r2SCAN ΔSCF on r2SCAN+rVV10 geometries run on (101) face of alpha-cristobalite SiO2 carrying 4.9 hydroxyls per square nanometre as single silanols, O atom (in a molecule with no bond to the surface; bonded to C; accepting 2 H bonds from O) of intact adsorbed butanal, 0.61 nm⁻² coverage (remark: its lab check passed, but had no case like this; at best metastable, as a reacted form is lower) finished: O 1s BE (vs. E_vac of the adsorbate-free surface, one-point calibration to experiment) = 538.74 eV, O 1s binding energy shift relative to the substrate peak = 0.76 eV, initial-state O 1s chemical shift referenced to the substrate signal = 0.79 eV, final-state component of the O 1s CLS (referenced to the substrate line) = -0.03 eV
PBEsol ΔSCF on r2SCAN+rVV10 geometries run on hydroxylated monoclinic HfO2(-111) surface (2.3 terminal OH/nm², 2.3 bridging OH/nm²), surface O atom (bonded to H and Hf, and to Al of the adsorbate; 0.1 Å above the adsorbate-free surface's top heavy atom) beside intact adsorbed AlCl3, 0.76 nm⁻² coverage (remark: its lab check passed, but had no case like this) finished: O 1s BE (vs. E_vac of the adsorbate-free surface, one-point calibration to experiment) = 537.22 eV, O 1s binding energy shift relative to the substrate peak = 1.87 eV
HSE06 ΔSCF on r2SCAN+rVV10 geometries run on bare α-Al2O3 (0001) substrate, surface O atom (bonded to 3 Al, and to Zr of the adsorbate; 0.1 Å below the adsorbate-free surface's top heavy atom; O-Al 1.82 to 2.02 Å, O-adsorbate Zr 2.14 Å; one of 2 alike) beside intact adsorbed ZrCl4, 0.73 nm⁻² coverage (remark: its lab check passed, but had no case like this) finished: O 1s BE (vs. E_vac of the adsorbate-free surface, one-point calibration to experiment) = 536.37 eV, O 1s binding energy shift relative to the substrate peak = 1.13 eV